Simulation summary

When Ag2ZnSiO4 (Pc) is calculated with PBEsol, the theoretical band gap is 0.55 eV.